{"compound": "Y2GaSbO7", "space_group": "Imma", "method": "r2SCAN", "mean Bader basin volume (Y) [Å³]": 12.3, "mean Bader basin volume (Ga) [Å³]": 7.3, "mean Bader basin volume (Sb) [Å³]": 8.9, "mean Bader basin volume (O) [Å³]": 13.1}
{"compound": "Co7Sb2O12", "space_group": "No. 5", "method": "r2SCAN+U", "mean Bader basin volume (Co) [Å³]": 10.2, "mean Bader basin volume (Sb) [Å³]": 9.0, "mean Bader basin volume (O) [Å³]": 12.5}
{"compound": "Ta2CaLi2O7", "space_group": "No. 62", "method": "r2SCAN", "mean Bader basin volume (Li) [Å³]": 3.1, "mean Bader basin volume (Ca) [Å³]": 11.3, "mean Bader basin volume (Ta) [Å³]": 9.0, "mean Bader basin volume (O) [Å³]": 14.4}
{"compound": "Zr6Ge2Si", "space_group": "P-62m", "method": "r2SCAN", "mean Bader basin volume (Zr) [Å³]": 17.5, "mean Bader basin volume (Ge) [Å³]": 26.2, "mean Bader basin volume (Si) [Å³]": 24.0}